Calculated properties

The reaction Sb (second layer) + Si (top layer) → Sb (top layer) + Si (second layer) (direct exchange between the top two layers; the two bonded atoms swap places directly, with no adatom or vacancy to help) on clean Si(001)-2×1, strained by −1.5% in its plane (2.29 nm² cell) was studied in transition-state theory on HSE06-D3(BJ)//r²SCAN+rVV10 (remark: not checked against measurements; its electronic state is in doubt), where its log10 of the rate constant of crossing the barrier in s⁻¹ (400 °C) equals 6.8, its log10 of the rate constant of crossing the barrier in s⁻¹ (600 °C) equals 8.3, its log10 of the rate constant of crossing the barrier in s⁻¹ (800 °C) equals 9.2 and its log10 of the rate constant of crossing the barrier in s⁻¹ (1000 °C) equals 9.9.
The reaction [C4H10O3P]* + Ru(chd)(CO)3 → [C4H10O3P]Ru(chd)(CO)2* + CO (Ru(chd)(CO)3 = tricarbonyl(1,3-cyclohexadiene)ruthenium) at a full inhibitor layer of butylphosphonic acid (bound by BuPO3H2 → PC4H10O3* + ½ H2; 5.6 per nm²), less one molecule per cell, on clean TiN(100) (1.78 nm² surface unit cell, gas-phase pressure of 10 Pa) was studied in transition-state theory on optB88-vdW//r²SCAN+rVV10 (remark: not checked against measurements; from a constrained structure, not a true saddle; with estimated vibrations), where its log10 of the rate constant of the reaction from the adsorbed state in s⁻¹ (250 °C) equals -30.8.
interstitial H in amorphous In-Ga-Zn oxide (In:Ga:Zn = 4:2:3) was studied in DD-PBE0 (remark: a learned potential made the glass; not checked against measurements; in r2SCAN it would probably ionise first at some sites), where its standard deviation over sites of the lowest single-hop barrier (charge -1, H moves among the metals) equals 0.45 eV.
Within optB88-vdW on rev-vdW-DF2 geometries, an ordered monolayer of the phosphonic acid C11H23O3P (R-PO(OH)2 → RPO3H* + H*, R = undec-10-enyl, H* on a surface anion) on clean Cu2O(111) surface (Γ = 3.23 molecules nm⁻², 1/cell) (remark: this kind of calculation missed its lab check; such changes were mostly too negative; a non-stoichiometric surface may be more stable; includes a rearrangement of the surface) is found to have a change in work function on coating (the step in the vacuum level, with no band bending) of -0.69 eV.
Within optB88-vdW//r²SCAN+rVV10, the reaction MoO2Cl2 → MoO2Cl2* (between the inhibitors) at a full inhibitor layer of butanethiol (bound by BuSH → C4H9S* + ½ H2; 5.7 per nm²), less one molecule per cell, on clean (0001) surface of ruthenium (in-plane cell area 1.57 nm²) (remark: not checked against measurements; the adsorbed precursor is ionized, so this holds only at about one per cell; the top may be a constrained point on the way into the layer) is found to have an activation barrier (from the adsorbed state) of 0.50 eV.
Within PBE0-D3(BJ), the gas-phase reaction BF3 + H2S → BF2(SH) + HF (remark: not checked against measurements) is found to have a reaction enthalpy at 298 K of 73.3 kJ/mol and a reaction entropy at 298 K and 1 bar of 2 J/(mol K).
tetragonal (P42/nmc) ZrO2 with Y on 12.5% of the cation sites and compensating vacancies on 3.12% of the O sites (clamped to the polar phase's (111) plane at -2% biaxial strain, in its own lowest orientation, one quasi-random Zr28Y4O62 cell) was studied in DFT (LDA) (remark: the same calculation in r2SCAN+rVV10 missed its lab check), where its mean static permittivity (at fixed strain) equals 31.4, its static permittivity normal to the film (at fixed strain, with its fourfold axis at about 55° to the film's normal) equals 34.5, its lowest principal static permittivity (at fixed strain) equals 25.8, its middle principal static permittivity (at fixed strain) equals 32.8 and its highest principal static permittivity (at fixed strain) equals 35.6.
gaseous GeH2(GeH3) (name: (germyl)dihydridogermanium) was studied in ωB97M-V//ωB97X-D3(BJ), where its change in the cation's energy on relaxing from the neutral's geometry equals -0.75 eV and its change in the anion's energy on relaxing from the neutral's geometry equals -0.78 eV.
Within ωB97X-D3(BJ), gaseous SbBr2⁺ (singlet, cation of: antimony dibromide) is found to have a Hirshfeld charge on the Sb atom of 0.79 e and a Hirshfeld charge on each Br atom of 0.10 e.
SiH2I(a) → SiHI(a) + H(a) on the Si-terminated (111) face of TiSi2, Strukturbericht C54 was studied in harmonic transition-state theory on optB88-vdW//rev-vdW-DF2 (remark: the same calculation in rev-vdW-DF2 missed its lab check on barriers), where its log10 of the forward rate constant in s⁻¹ (200 °C) equals 9.4, its log10 of the forward rate constant in s⁻¹ (300 °C) equals 10.0, its log10 of the forward rate constant in s⁻¹ (400 °C) equals 10.4 and its log10 of the backward rate constant in s⁻¹ (300 °C, per site at unit coverages) equals 9.0.
Within LAK on r²SCAN geometries, a Ga atom (bonded to 4 O; 3.30 Å from the defect) at interstitial H (charge +1; as a hydroxyl; nearest metals Zn at 2.5 Å, Zn at 2.5 Å, In at 2.8 Å, In at 2.8 Å and Ga at 2.9 Å) in amorphous InGaZnO4 with a low mass density of 5.24 g cm⁻³ (remark: such values missed their lab check; a learned potential made the glass; includes a lasting rearrangement of the glass) is found to have a quadrupole coupling C_Q of ⁷¹Ga of 17.2 MHz.
Within DFT-r2SCAN, cobalt in an interstitial position in GeSi3 (P-4m2, #115) (atomically ordered alloy) (remark: a lower state may be missing) is found to have a unpaired electrons (charge +1) of 2, a unpaired electrons (charge 0) of 1, a local moment on the Co atom (charge +1, in its PAW sphere) of 1.69 μB and a local moment on the Co atom (charge 0, in its PAW sphere) of 1.12 μB.
rutile-type osmium(IV) oxide (DFT-r2SCAN optimised crystal structure) was studied in PBEsol + Boltzmann transport with a constant mean free path (remark: not checked against measurements), where its transverse orbital magnetoresistance Δρ/ρ (averaged over three axes, with field times mean free path at 100 T nm) equals 1.4 %, its transverse orbital magnetoresistance Δρ/ρ (averaged over three axes, with field times mean free path at 1000 T nm) equals 34 %, its longitudinal orbital magnetoresistance Δρ/ρ (averaged over three axes, with field times mean free path at 100 T nm) equals 1.1 % and its longitudinal orbital magnetoresistance Δρ/ρ (averaged over three axes, with field times mean free path at 1000 T nm) equals 18 %.
One H2O molecule in Si30C10O55H30 supercell representing OSG (SiCOH) with 1 terminal methyl per 3 Si (at the bottleneck of one simulation cell, within a ring of 13 Si and 13 O, centered 1.35 Å from the nearest atom of the unperturbed glass, shortest contact H···O 1.80 Å) was studied in r²SCAN on r²SCAN+rVV10 geometries (remark: not checked against measurements; the glass is a bond-switching model; one of the path's saddles is unconfirmed, so the barrier may be too low; a lower path may be missing), where its barrier to permeation (highest point of the easiest path through the glass, relative to the free gas) equals 0.15 eV and its barrier to diffusion (highest point of the easiest path through the glass, relative to the lowest site) equals 0.49 eV.
The reaction NH2* → NH2(g) (desorption of a radical) at a surface Si atom at a step's edge on otherwise hydrogen-terminated 4H-SiC(000-1) surface with steps one bilayer high (H on an adjacent Si, 2.62 nm² surface cell) was studied in r²SCAN+rVV10, where its length of the Si-N bond before it breaks equals 1.72 Å.
Within DLPNO-CCSD(T)/CBS//B3LYP-D4 plus ωB97M-V/SMD solvation, the reaction of HF with Ge(OH)3(OSiH3) in water to give SiH3(OH) and GeF(OH)3 (undissociated species, c = 1 mol/L, pure H2O as implicit solvent only) (remark: checked against only a few measurements; the continuum hydrates HF too weakly) is found to have a Gibbs energy of reaction at 25 °C of -17.1 kJ/mol.